Simulation summary

- Ca$_{2}$Zn$_{2}$I [#194]: PBEsol square-wire resistivity ρ (w = 8 nm, T = 300 K) 31.8 uOhm cm
- LaYAg$_{2}$ [#225]: r2SCAN r2SCAN resistivity of a square wire of width 8 nm at 300 K 38.6 uOhm cm
- BaSrAl$_{2}$Si$_{2}$ [#25]: r2SCAN ρ$_{calc}$ 3.50 g cm⁻³, energy above the lowest-energy combination of other phases 9 meV atom⁻¹, atomization energy per atom 3.85 eV atom⁻¹, density of states at the Fermi level 0.45 per eV per atom
- Yb$_{3}$Ag$_{3}$Ge$_{2}$As [#189]: r2SCAN magnetic moment per atom 0.14 μ_B/atom